Computed values

Crystal; Functional; Remark; Adsorption free energy in the harmonic approximation at 200 °C and 10 Pa [eV]; Adsorption free energy in the harmonic approximation at 300 °C and 10 Pa [eV]; Adsorption free energy in the harmonic approximation at 400 °C and 10 Pa [eV]
CH3CCH adsorbed on Si-terminated Mo5Si3(110); optB88-vdW//rev-vdW-DF2; the same calculation in rev-vdW-DF2 missed its lab check on binding energies; -1.23; -0.95; -0.68